formula, space group, theory, result
tetragonal Zr6Pd2Hg(107) surface, I4/mmm, r2SCAN, surface energy 1.7 J/m²
orthorhombic Sc3C2(115) surface, Fddd, r2SCAN, work function 2.5 eV